Calculated properties

| Formula | System | Method | Length of the Mg–O(aqua) bond [Å] |
|---|---|---|---|
| aqueous [Mg(H2O)6]²⁺ | octahedral, singlet | B3LYP-D4/C-PCM with no outer waters | 2.086 |